1. amorphous Ga2O3, O atom (neighbours Ga at 1.85 Å (which has 4 O), Ga at 1.88 Å (4 O), Ga at 2.08 Å (5 O); 2.62 Å from the defect) at an O vacancy holding one H (charge 0; as H on metal; the missing O was bonded to 3 Ga; nearest metals Ga at 1.7 Å, Ga at 1.8 Å, Ga at 2.1 Å, Ga at 3.4 Å and Ga at 3.4 Å): HSE06 on r2SCAN geometries (remark: not checked against measurements; a learned potential made the glass; this form is never the stable one in HSE06) isotropic ¹⁷O hyperfine constant a_iso -24.8 MHz, principal value of A(¹⁷O) with the smallest magnitude -19.0 MHz, ¹⁷O HFC tensor principal value of intermediate magnitude -19.1 MHz, largest-magnitude principal value of the ¹⁷O hyperfine tensor -36.3 MHz
2. amorphous HfO2 with 6.7 OH per nm², reaction [C6H5N]H* + Hf(NMe2)4 → [C6H5N]Hf(NMe2)3* + HNMe2 (Hf(NMe2)4 = tetrakis(dimethylamido)hafnium) at a full inhibitor layer of aniline (bound by aniline + OH* → C6H6N* + H2O; 4.2 per nm²), 1.19 nm² cell: ωB97M-V//r2SCAN+rVV10 (remark: not checked against measurements; one patch of a glass that a learned potential made) ΔE, separated reactants → separated products 0.80 eV